DFT results

Rb₂PtC₂ (P3̄m1)
functional: r²SCAN+rVV10
calculated density: 5.05 g/cm3
ΔE vs. competing phases: -34 meV/atom
cohesive energy E_c: 4.77 eV/atom